When Cs4GaNbCl12 (R-3m) is calculated with DFT (PBEsol), the volume is 30.3 Å³ per atom.
We ran DFT (PBEsol) on Pd₄GeSi₃ (#6) and found that its volume is 15.1 Å³ per atom.